Computed values

We ran rVV10 on GeBiTe3 (P2_1/m, #11) and found that its near-Fermi-level density of states (DOS, window half-width ≈ 0.2 eV) is 0.613 states/eV per atom. We ran r2SCAN on ScGeSe (P4/nmm, #129) and found that its near-Fermi-level density of states (DOS, window half-width ≈ 0.2 eV) is 0.340 states/eV per atom. When a (110) film of HfPd2Sn (about 9 Å thick) is calculated with HSE06, the near-Fermi-level density of states (DOS, window half-width ≈ 0.2 eV) is 0.409 states/eV per atom. We ran HSE12s on the (010) surface plane of Fe5As (Cmmm, #65) (film thickness 17.8 Å) and found that its near-Fermi-level density of states (DOS, window half-width ≈ 0.2 eV) is 0.328 states/eV per atom, its degree of spin polarisation around E_F is -37.56 % and its largest on-site spin moment is 3.384 Bohr magnetons.